First-principles data

NaZnAs (space group P63/mmc); r2SCAN meta-GGA; bulk modulus: 40 GPa; modulus of rigidity (G): 27 GPa; Young's modulus E: 66 GPa
Ra2ZnBi2 (space group #72); r²SCAN+rVV10; bulk modulus: 31 GPa; modulus of rigidity (G): 16 GPa; Young's modulus E: 41 GPa
TlSbTeSe (space group Pm); r²SCAN+rVV10; bulk modulus: 24 GPa; modulus of rigidity (G): 12 GPa; Young's modulus E: 31 GPa
CsCl-type CsBr; r²SCAN+rVV10; bulk modulus: 18 GPa; modulus of rigidity (G): 11 GPa; Young's modulus E: 28 GPa [observed: bulk modulus 15.9 GPa (CsCl structure, 298 K, adiabatic), shear modulus 8.8 GPa (cubic, 293 K, polycrystal average from single-crystal data), Young's modulus 23 GPa (cubic, 293 K, polycrystalline average calculated from single-crystal elastic data)]
UOTe (space group P4/nmm); r²SCAN+rVV10; bulk modulus: 87 GPa; modulus of rigidity (G): 55 GPa; Young's modulus E: 137 GPa
NaCdMoF6 (space group #149); r²SCAN+U; bulk modulus: 41 GPa; modulus of rigidity (G): 18 GPa; Young's modulus E: 48 GPa
simple cubic P; r²SCAN+rVV10; bulk modulus: 122 GPa; modulus of rigidity (G): 95 GPa; Young's modulus E: 227 GPa [observed: bulk modulus 70.7 GPa (6-coordinate, high-pressure phase); P (white, I-43m): shear modulus 1.77 GPa, Young's modulus 4.61 GPa]
KTlTe2 (space group #82); r²SCAN+rVV10; bulk modulus: 23 GPa; modulus of rigidity (G): 8 GPa; Young's modulus E: 22 GPa
CaSnN2 (space group #166); r2SCAN meta-GGA; bulk modulus: 158 GPa; modulus of rigidity (G): 103 GPa; Young's modulus E: 254 GPa
Zr4TcB2As (space group #140); r2SCAN meta-GGA; bulk modulus: 168 GPa; modulus of rigidity (G): 106 GPa; Young's modulus E: 262 GPa
NaYTeSe (space group #156); r²SCAN+rVV10; bulk modulus: 39 GPa; modulus of rigidity (G): 21 GPa; Young's modulus E: 54 GPa
ScNiC2 (space group #38); r2SCAN meta-GGA; bulk modulus: 183 GPa; modulus of rigidity (G): 105 GPa; Young's modulus E: 263 GPa
Ti3AlB2 (space group #47); r2SCAN meta-GGA; bulk modulus: 160 GPa; modulus of rigidity (G): 110 GPa; Young's modulus E: 269 GPa
LuFe4Al8 (space group #139); r2SCAN meta-GGA; bulk modulus: 122 GPa; modulus of rigidity (G): 90 GPa; Young's modulus E: 217 GPa
NaWMoO6 (space group #99); r2SCAN meta-GGA; bulk modulus: 232 GPa; modulus of rigidity (G): 120 GPa; Young's modulus E: 307 GPa
BeP2O6 (space group #169); r²SCAN+rVV10; bulk modulus: 25 GPa; modulus of rigidity (G): 29 GPa; Young's modulus E: 63 GPa